## tetragonal Zr$_4$NiRu (I422, no. 97)
DFT (PBEsol) results
elastic stiffness constant C$_{33}$: 151.1 GPa
elastic stiffness constant C$_{44}$: 11.79 GPa
Poisson's ratio ν$_H$ in the Hill approximation: 0.430
longitudinal wave speed c$_L$ in a polycrystal: 4.411 km/s
transverse acoustic velocity v$_T$ in polycrystalline form: 1.547 km/s
Debye temperature from elastic constants: 197.8 K

## monoclinic Mg$_2$ZnCdTe$_4$ (Pm, no. 6)
DFT (r2SCAN) results
minimum distance from Cd to its nearest neighbors: 2.822 angstrom
d$_{max}$ from Cd to its first coordination shell: 2.841 angstrom

## Cd4Zn2Se5Te (P3m1), at 0.5 GPa
r²SCAN+SOC results
remark: doubtful: the gap is so narrow that the bands may be crossed or inverted
theoretical E$_{gap}$: 0.1 eV

## trigonal Pb$_2$HgZn$_3$O$_6$ (P3m1, no. 156)
DFT (PBEsol) results
E$_f$: -1.0 eV per atom

## RbKCa2Sb2 (P4mm)
hybrid DFT (HSE06) results
E$_f$: -0.9 eV per atom

## NiPtPd8Bi2 (C2/m), at 3 GPa
DFT (r2SCAN) results
theoretical E$_{gap}$: 0.0 eV

## Al2BiSbO8 (Cmmm)
DFT-LDA results
transverse acoustic velocity v$_T$ in polycrystalline form: 4.078 km/s
Debye temperature from elastic constants: 618.2 K

## orthorhombic Ti$_2$Si$_3$C$_5$ (Imm2, no. 44)
M06-SX results
theoretical lowest direct bandgap: 2.046 eV

## monoclinic tungsten(III) fluoride (WF$_3$) (C2/m, no. 12), +2.4% biaxial strain in (001), no Poisson relaxation
rVV10 results
minimum optical phonon frequency ω$_{min}$ at the Γ point (imaginary modes negative): 170.1 cm^-1

## Ti4SnGeAs2Te4 (I-42m), at 4.5 GPa
r²SCAN+D3(BJ) results
cell length a: 5.384 angstrom
cell parameter along the c axis: 15.92 angstrom
ρ: 7.504 g/cc
average nearest-neighbor distance: 2.748 angstrom
minimum distance from Ti to its nearest neighbors: 2.698 angstrom
d$_{max}$ from Ti to its first coordination shell: 2.985 angstrom

## YCuZnAl2 (I4mm)
DFT (r2SCAN) results
minimum optical phonon frequency ω$_{min}$ at the Γ point (imaginary modes negative): 122.6 cm^-1

## triclinic NaGaP$_2$Se$_3$S$_3$ (P1, no. 1)
rev-vdW-DF2 results
electron effective mass: 0.35 m₀